Simulation summary

Q: What does transition-state theory on RPBE//r2SCAN+rVV10 give for the etch step (*O)3Si(OH) + HCl(g) → (*O)2SiCl(OH) + *OH (HCl breaking the Si-O back bond) on α-quartz SiO2(10-10) at 7.6 vicinal silanol groups/nm² (periodic slab with a lateral area of 1.31 nm²) (remark: r2SCAN+rVV10 missed its lab check on barriers)?
A: The log10 of the forward rate per vacant site (s⁻¹) from the gas at a reactant partial pressure of 1 Torr and 25 °C is -41.1, the log10 of the forward rate per vacant site (s⁻¹) from the gas at a reactant partial pressure of 1 Torr and 250 °C is -22.4 and the log10 of the forward rate per vacant site (s⁻¹) from the gas at a reactant partial pressure of 1 Torr and 600 °C is -12.4.